r2SCAN+rVV10 run on amorphous SiO2 with 4.1 F per nm², etch step (*O)2SiF2 + HF(g) + HF(g) → (*O)SiF3 + *OH + HF(g) (HF breaking the Si-O back bond, with a second HF as the proton's relay), at the Si that starts bonded to F at 1.56, F at 1.58, O at 1.60 and O at 1.61 Å, whose 1.61 Å bond breaks, 1.45 nm² cell (remark: this method missed its lab check on barriers; one patch of a glass that a learned potential made; one site of one small amorphous model; the surface is metastable, as it has a lower form) finished: ΔE‡ measured from the separated reactants = -0.14 eV, transition-state energy relative to the adsorbed products = 0.76 eV